r2SCAN+rVV10 gives one H2 molecule on freestanding O-doped porous monolayer h-BN (one N and the three adjacent atoms removed, O substituting for the 6 rim atoms) (in its physisorption well) a H-H bond length in the molecule of 0.745 Å, a largest displacement of an atom of the sheet of 0.03 Å and a net spin moment of 0.00 μB.